First-principles data

Task: estimate the r2SCAN result for Sr on Nb's site in B-Nb2O5 (C2/c).
Answer: nearest-neighbour Sr–O distance, charge state -1 2.34 angstrom, Sr dopant offset from the lattice site at q = -1 0.46 angstrom, nearest-neighbour Sr–O distance, charge state -3 2.26 angstrom and Sr dopant offset from the lattice site at q = -3 0.14 angstrom

Q: What does r2SCAN give for Sr substituting for Zn (Sr(Zn)) in ordered inverse spinel Zn₂SnO₄ (No. 91) (4c Wyckoff site, 4 O neighbors, mean distance 1.99 Å)?
A: The nearest-neighbour Sr–O distance, charge state +1 is 2.25 angstrom, the Sr dopant offset from the lattice site at q = +1 is 0.07 angstrom, the nearest-neighbour Sr–O distance, charge state 0 is 2.26 angstrom and the Sr dopant offset from the lattice site at q = 0 is 0.03 angstrom.

Q: What does r2SCAN give for Sr on Ce's site in ceria (CeO2) (Fm-3m)?
A: The nearest-neighbour Sr–O distance, charge state +2 is 2.41 angstrom, the Sr dopant offset from the lattice site at q = +2 is 0.01 angstrom, the nearest-neighbour Sr–O distance, charge state 0 is 2.44 angstrom and the Sr dopant offset from the lattice site at q = 0 is 0.07 angstrom.

Q: What does HSE06 give for Sr on Sc's site in cubic Sc2O3 (Ia-3) (on the 8a site with 6 O neighbours at a mean 2.12 Å)?
A: The nearest-neighbour Sr–O distance, charge state +1 is 2.36 angstrom, the Sr dopant offset from the lattice site at q = +1 is 0.01 angstrom, the nearest-neighbour Sr–O distance, charge state -1 is 2.38 angstrom and the Sr dopant offset from the lattice site at q = -1 is 0.01 angstrom.